DFT results

Crystal & System & Theory & Remark & Alloy formation energy referenced to the corresponding SnPtSe4 and SnPtS4 sheets [meV atom⁻¹] \\
\hline
SnPtSeS3 & 2D sheet & LDA & doubtful: it includes the strain energy of another functional's geometry & -1.349 \\